crystal	system	method	remark	ΔE_vac (P+ surface minus P− surface) [eV]
vacuum-separated HfO2 (011) slab containing 8 cation planes and constructed from the non-centrosymmetric orthorhombic structure (space group Pca2_1)	top and bottom surfaces each with 3 NH replacing oxygen per 37 Å² cell, polar direction c	r2SCAN+rVV10	not checked against measurements; sensitive to the arrangement of H	-1.31
a free-standing (100) film of 6 cation layers cut from polar orthorhombic (Pca21) Hf0.5Zr0.5O2	polar axis c, Hf and Zr in alternate planes, with 2 HCl taken up on each face per 26 Å² cell	LDA on r2SCAN+rVV10 geometries	not checked against measurements; sensitive to the arrangement of H	-0.22
vacuum-separated ZrO2 (101) slab containing 8 cation planes and constructed from the non-centrosymmetric orthorhombic structure (space group Pca2_1)	polar axis along c, 2 H2O adsorbed on each surface per 37 Å² cell	PBEsol on r2SCAN+rVV10 geometries	not checked against measurements; it may have no barrier to the lower form; sensitive to the arrangement of H; only metastable	-1.79